Simulation summary

At the DFT (r2SCAN) level, Y6Ag5Sn [Immm] shows a plasma frequency of 2.97 eV, a rms Fermi velocity of 3.70 ×10⁵ m/s, a resistivity times mean free path of 22.0 ×10⁻¹⁶ Ω m², a lowest plasma frequency of 2.49 eV, a highest plasma frequency of 3.29 eV and a resistivity times mean free path along best axis of 18.7 ×10⁻¹⁶ Ω m².

According to DFT (r2SCAN), orthorhombic AuHf2N [Cmcm] has an energy of formation of -1.28 eV per atom.

At the r2SCAN+U level, fergusonite NbCeO4 shows an elastic constant (C11) of 188 GPa, an elastic constant (C12) of 53.5 GPa, an elastic constant (C13) of 115 GPa, an elastic constant (C22) of 177 GPa, an elastic constant (C23) of 92.2 GPa and an elastic constant (C33) of 249 GPa.

According to r2SCAN+rVV10, triclinic ThSe2I2 [P-1] has an electrons per atom (filled shells, Th 6d) of 2.4, an electrons per atom (filled shells, Th 5f) of 0.6, a band centre from the valence band top (filled shells, Th 5f) of -1.37 eV, an electrons per atom (filled shells, Se 4p) of 4.2, a band centre from the valence band top (filled shells, Se 4p) of -2.28 eV and an electrons per atom (filled shells, I 5p) of 5.2.

According to r2SCAN+U, tetragonal NbTaCrO6 [P42nm] has a distance to the next valence band of its spin of 0.03 eV.

At the DFT (r2SCAN) level, orthorhombic In7Mg5La [Imm2] shows a width of hyperbolic range of 0.00 eV and a mean interband ε2 from 800 to 2500 nm of 68.

At the DFT (r2SCAN) level, monoclinic Ce4CNH2 [P2/m] shows a field gradient Vzz (C) of -0.12 ×10²¹ V/m², a field gradient's asymmetry (C) of 0.93, a field gradient Vzz (N) of -0.19 ×10²¹ V/m², a field gradient's asymmetry (N) of 0.23, a quadrupole coupling size (N) of 0.095 MHz and a highest NQR line (N) of 0.076 MHz.

According to DFT (r2SCAN), orthorhombic Al2Ga2Ag7 [Imm2] has a states at the Fermi level per eV per atom of its element (Ag 4d) of 0.054, a states at the Fermi level per eV per atom of its element (Ga 4s) of 0.099, a states at the Fermi level per eV per atom of its element (Ga 4p) of 0.45 and a states at the Fermi level per eV per atom of its element (Al 3p) of 0.31.

According to DFT (r2SCAN), monoclinic Ag3IF3 [C2/m] has a mean Bader basin volume (Ag) of 18.3 Å³, a mean Bader basin volume (I) of 35.1 Å³ and a mean Bader basin volume (F) of 14.3 Å³.

At the DFT (r2SCAN) level, ZnZr4S8 [R-3m] shows a states at the Fermi level of 0.46 per eV per atom.

According to hybrid DFT (HSE06), Cu2GeSe3 [Cmc21] has a computed band gap of 0.77 eV. Measurements on Cu2GeSe3 (diamond type) find a band gap of 0.8 eV.

According to r2SCAN+rVV10, triclinic CuSeO4·5H2O [P-1] has an elastic constant (C24) of 1.5 GPa, an elastic constant (C25) of -5.5 GPa, an elastic constant (C26) of 2.4 GPa, an elastic constant (C34) of -2.7 GPa, an elastic constant (C35) of -0.8 GPa and an elastic constant (C36) of -1.0 GPa.

At the DFT (r2SCAN) level, cubic Rb2B12H12 [Fm-3] shows a computed least direct gap of 6.10 eV.

According to DFT (r2SCAN), orthorhombic MgBaGe2 [Pnma] has an elastic constant (C44) of 35.4 GPa, an elastic constant (C55) of 31.5 GPa and an elastic constant (C66) of 48.0 GPa.

According to DFT (r2SCAN), monoclinic Bi2PdMg8 [C2/m] has an absorption of a small sphere in water (400 to 700 nm) of 15 μm²/μm³ and an absorption of a small sphere in water (700 to 1350 nm) of 5.5 μm²/μm³.

At the DFT (r2SCAN) level, Mg4Ag15Ga [P4/mmm] shows a states at the Fermi level per eV per atom of its element (Ag 4d) of 0.042, a states at the Fermi level per eV per atom of its element (Ga 4s) of 0.11 and a states at the Fermi level per eV per atom of its element (Ga 4p) of 0.64.

At the DFT (r2SCAN) level, monoclinic SnNiSr [C2/m] shows a resistivity times mean free path along worst axis of 41.1 ×10⁻¹⁶ Ω m².

At the DFT (r2SCAN) level, orthorhombic AlCu3 [Pmmm] shows a volume of 12.1 Å³ per atom.

At the DFT (r2SCAN) level, tetragonal Pt9HfY2 [P4/mmm] shows a mean Bader charge (Y) of 1.80 e, a mean Bader charge (Hf) of 2.01 e and a mean Bader charge (Pt) of -0.62 e.

At the DFT (r2SCAN) level, hexagonal BiPd2Sb [P-6m2] shows a plasma frequency of 7.03 eV, a rms Fermi velocity of 9.80 ×10⁵ m/s, a resistivity times mean free path of 10.1 ×10⁻¹⁶ Ω m², a lowest plasma frequency of 6.81 eV, a highest plasma frequency of 7.14 eV and a resistivity times mean free path along best axis of 9.74 ×10⁻¹⁶ Ω m².

At the DFT (r2SCAN) level, WMo3B4 [Amm2] shows a mean Bader charge (W) of 0.80 e, a mean Bader charge (Mo) of 0.75 e and a mean Bader charge (B) of -0.76 e.

At the r2SCAN+rVV10 level, rhombohedral CdRb4Sb2 [R-3m] shows a mean electron mass of 0.26 electron masses.

According to r2SCAN+SOC, CsSbF4 [Pbam] has a valence spin splitting of 0.00 meV, a valence spin splitting coefficient α of 0.00 eV Å, a conduction spin splitting of 0.00 meV and a conduction spin splitting coefficient α of 0.00 eV Å.

According to DFT (r2SCAN), orthorhombic AuPd3La4 [Pmm2] has an interband ε2 (0.5 eV) of 48, an interband ε2 (0.75 eV) of 29, an interband ε2 (1 eV) of 20, an interband ε2 (1.25 eV) of 17, an interband ε2 (1.5 eV) of 16 and an interband ε2 (2 eV) of 14.